Computed values

[r2SCAN+U] TaWO5 [P-1, triclinic]: magnetic moment = 0.00 Bohr magnetons per atom
[r2SCAN+U] Mn5VO8 [P-1] (remark: the magnetic order is undecided): magnetic moment = 0.29 Bohr magnetons per atom
[HSE06 hybrid DFT] HgCdTe2 [R3m]: magnetic moment = 0.00 Bohr magnetons per atom
[r2SCAN+U] Ba2Mo3O10 [C2/m, monoclinic]: magnetic moment = 0.00 Bohr magnetons per atom
[r2SCAN meta-GGA] DyRu2Si2 [I4/mmm] (remark: 4f moments left out): magnetic moment = 0.00 Bohr magnetons per atom
[optB86b-vdW] LiCaBi [Pnma, orthorhombic]: magnetic moment = 0.00 Bohr magnetons per atom
[r2SCAN meta-GGA] V8AlC4 [C2/m, monoclinic] (remark: the magnetic order is undecided): magnetic moment = 0.05 Bohr magnetons per atom
[r2SCAN meta-GGA] CaYZn4 [Immm]: magnetic moment = 0.00 Bohr magnetons per atom
[HSE06 hybrid DFT] BaZn2(PO4)2 [P21/c, monoclinic]: magnetic moment = 0.00 Bohr magnetons per atom
[r2SCAN meta-GGA] CoPdP [P4/nmm, tetragonal]: magnetic moment = 0.00 Bohr magnetons per atom
[r2SCAN meta-GGA] Y12Ni6Cd [Im-3, cubic] (remark: the magnetic order is undecided): magnetic moment = 0.10 Bohr magnetons per atom
[r2SCAN+rVV10] Mg(OH)F [Pnma, orthorhombic]: magnetic moment = 0.00 Bohr magnetons per atom
[r2SCAN+rVV10] Ba2Sn2Bi [Immm, orthorhombic]: magnetic moment = 0.00 Bohr magnetons per atom
[r2SCAN meta-GGA] V5Ge2B [I4/mcm]: magnetic moment = 0.00 Bohr magnetons per atom
[r2SCAN meta-GGA] Mn4Fe3Al [R-3m, rhombohedral]: magnetic moment = 1.59 Bohr magnetons per atom
[r2SCAN meta-GGA] filled skutterudite LaFe4Sb12: magnetic moment = 0.00 Bohr magnetons per atom